First-principles data

r²SCAN+D3(BJ) predicts that a V_Te (q = 0) center (next to 3 Bi and 3 Sb) in a sheet of BiSbTe₃ (supercell size: 35 atoms, reference: pure elements) (remark: doubtful: it includes the strain energy of another functional's geometry) has a formation energy of 1.89 eV.
DFT (PBEsol) predicts that a Sᵢ (q = 0) center in Na₂BaS₂ (P3̄m1) (supercell size: 30 atoms, reference: pure elements) has a formation energy of 0.64 eV.
r2SCAN meta-GGA gives a neutral Mg vacancy (6-fold site) in Mg3Sb2 (P-3m1) (45-atom cell, Sb-rich) a formation energy of 1.36 eV.
r2SCAN meta-GGA gives a neutral Lu-on-Ga antisite in LuGa3 (Pm-3m) (32-atom cell, Ga-rich) (remark: doubtful) a formation energy of 2.64 eV.
DFT (PBE) predicts that a V_Sn (q = 0) center in Pt₂SnTe₆ (P3̄m1) (supercell size: 36 atoms, reference: pure elements) has a formation energy of 1.36 eV.
MACE-MPA-0 (machine-learned potential) predicts that a V_Al (q = 0) center (next to 4 As) in Al₂Ga₃As₄Sb (Cm) (supercell size: 30 atoms, reference: pure elements) has a formation energy of 3.20 eV.
PET-OMat-S (machine-learned potential) predicts that a Hᵢ (q = 0) center in Co₂Hf (Fd3̄m) (24-atom supercell, Hf-rich conditions) has a formation energy of 0.18 eV.
DFT (PBEsol) gives a C_S (q = 0) center in Mn₂Na₂CS (P4mm) (supercell size: 24 atoms, reference: pure elements) a formation energy of 1.92 eV.
PET-OMat-S (machine-learned potential) gives a V_Se (q = 0) center (next to 1 Cd and 3 Zn) in Zn₂Cd₄S₃Se₃ (P3m1) (supercell size: 36 atoms, reference: pure elements) a formation energy of 3.00 eV.
SCAN predicts that a neutral In vacancy in In2AlP2Sb (P-3m1) (24-atom cell, from the pure elements) (remark: doubtful: it includes the strain energy of another functional's geometry) has a formation energy of 0.65 eV.
DFT (PBEsol) gives a neutral Se vacancy in Pb2SeTe (P4mm) (32-atom cell, from the pure elements) a formation energy of 2.14 eV.
DFT (PBEsol) gives a V_Nb (q = 0) center in Al₆NbTi (Cmmm) (supercell size: 32 atoms, reference: pure elements) a formation energy of 2.69 eV.
SevenNet-0 (machine-learned potential) predicts that a V_O (q = 0) center (site 2 of 4) in SnSiO₄ (Pc) (supercell size: 24 atoms, reference: pure elements) has a formation energy of 3.83 eV.
SevenNet-0 (machine-learned potential) predicts that a V_Li (q = 0) center in lithium hexafluorobismuthate (R3̄) (supercell size: 32 atoms, reference: pure elements) has a formation energy of 6.55 eV.
DFT-LDA predicts that a neutral Ta vacancy in TaSi3C4 (P3m1) (32-atom cell, from the pure elements) (remark: doubtful: it includes the strain energy of another functional's geometry) has a formation energy of 4.23 eV.
LAK predicts that a V_Na (q = 0) center in sodium perrhenate (C2/c) (supercell size: 24 atoms, reference: pure elements) (remark: doubtful: it includes the strain energy of another functional's geometry) has a formation energy of 6.39 eV.